Compound & Symmetry & System & Method & Remark & Result \\
\hline
bare Ru(0001) & - & Al atom (in CH3AlCl; bonded to C and Cl, and to 3 Ru of the surface) of reacted AlMeCl2 (split into CH3AlCl (on Ru) and Cl (on Ru)), coverage 0.99 per nm² & RPBE ΔSCF on r2SCAN+rVV10 geometries & not checked against measurements; other products may be lower & core-level Al 2p3/2 binding-energy shift (relative to Al bonded to C and 2 Cl in gaseous AlMeCl2, after adding the adsorbate-free surface's work function) -4.01 eV \\
wurtzite AlN & P63mc & interstitial Mg, charge +2 & PBEsol & - & Mg–N distance to the 3 nearest N neighbors 2.00 Å; Mg–N bond-stretching stiffness for each of the 3 N atoms closest to Mg 6.3 eV/Å²; Mg–Al distance to the 3 nearest Al neighbors 2.28 Å; Mg–Al bond-stretching stiffness for each of the 3 Al atoms closest to Mg 10.3 eV/Å²; Mg–N distance (4th to 6th nearest N atoms) 2.29 Å; bond-stretching force constant k between Mg and its 4th through 6th closest N atoms -0.5 eV/Å² \\
CH₃C(CH₂)OH on Cu(111) & - & - & optB88-vdW//rev-vdW-DF2 & the same calculation in rev-vdW-DF2 missed its lab check on binding energies & adsorption free energy in the harmonic approximation at 200 °C and 10 Pa 0.53 eV; adsorption free energy in the harmonic approximation at 300 °C and 10 Pa 0.77 eV; adsorption free energy in the harmonic approximation at 400 °C and 10 Pa 1.01 eV \\
intermediate of the gas-phase oxidative addition Ru(C2H5)Cp(CO) + H2 → RuH2(C2H5)Cp(CO) & - & on the singlet surface, new bonds made with the old ones still present & PBE0-D3(BJ)//ωB97X-D3(BJ) & not checked against measurements & relative enthalpy at 298 K (vs. separated reactants) -40.1 kJ/mol \\